Simulation summary

formula & space group & case & theory & remark & result & observed \\
\hline
AgAl3As2Te2 & P-4m2 & - & HSE06 & - & lattice thermal conductivity along a at 300 K by the Boltzmann equation in HSE06 4.31 W/(m K); lattice thermal conductivity along b at 300 K by the Boltzmann equation in HSE06 4.31 W/(m K); lattice thermal conductivity along c at 300 K by the Boltzmann equation in HSE06 1.48 W/(m K); free path beyond which half of the heat is carried at 300 K by the Boltzmann equation in HSE06 22.6 nm; mean lattice thermal conductivity with one isotope of each element at 300 K by the Boltzmann equation in HSE06 3.39 W/(m K); share of the heat-carrying phonons' scattering that is by four-phonon collisions at 300 K by the Boltzmann equation in HSE06 19.6 % & - \\
CaGd2O4 & Pnma & - & r²SCAN, with HSE06's ε∞ & - & static dielectric constant 25.7 & - \\
PaV3O6 & R3 & - & HSE06 & - & calculated least direct gap 1.23 eV & - \\
Ti3WC4 & Pm-3m & - & r²SCAN & - & bulk modulus 302 GPa & - \\
Ni7Ge & Fm-3m & - & r²SCAN & - & net magnetic moment 0.47 μB/atom & - \\
Hf5Sb3N & P6_3/mcm & - & r²SCAN, intrinsic part, bands filled at 300 K & two meshes differ by 13 & spin Hall conductivity in r2SCAN with the spin along its own flow 16 ħ/e S/cm & - \\
Ge2Te3 & P-31m & - & Boltzmann equation in r²SCAN+U+rVV10 & - & share of the lattice thermal conductivity that is tunnelling between modes at 300 K by the Boltzmann equation in r2SCAN+U 6.13 %; mean width of the phonons, as a share of their frequency, at 300 K by the Boltzmann equation in r2SCAN+U 2.56 % & - \\
ordered In0.75Ga0.25Bi & P-43m & - & r²SCAN+rVV10 & - & calculated band gap 0.00 eV & - \\
Cd4Se3S & Pmn21 & - & r²SCAN+rVV10 & - & shear modulus 14 GPa; Young's modulus 40 GPa & - \\
ZrMoMn & Imma & - & r²SCAN & - & largest atomic moment 2.75 μB; magnetisation 0.00 T; size of the spin polarisation at Fermi level 0.00 %; lead of parallel spins over the best other order -74 meV per magnetic atom & - \\
rock-salt TiN & Fm-3m & - & PBEsol & - & phonon-limited resistivity at 300 K 13.7 μΩ cm & resistivity = 25 μΩ cm (bulk) \\
Hf2Ti2C3 & C2/m & (001) surface & r²SCAN & - & surface energy 2.27 J/m2 & - \\
Al4Se3S2 & C2/m & - & r²SCAN+rVV10 & - & density 3.89 g/cm³; energy above competing phases 199 meV/atom; cohesive energy 4.07 eV/atom; states at Fermi level 0.21 per eV per atom & - \\
monoclinic N2O4 & P2_1/c & - & the Bethe-Salpeter equation for an X-ray absorption spectrum (on r²SCAN's bands) & at one of O's 2 sites & cross-section at the first peak of the O K edge by the Bethe-Salpeter equation 3.42 Mb & - \\
Zr3Pd4Si4 & Immm & - & r²SCAN & - & shear modulus 93 GPa; Young's modulus 236 GPa & - \\
Fe7Ni5 & Cmmm & - & r²SCAN+DMFT at 600 K with a fixed double counting, paramagnetic, with an assumed rate for phonons & - & resistivity at 600 K by DMFT 81 μΩ cm; paramagnet's Seebeck coefficient at 600 K by DMFT 3 μV/K & - \\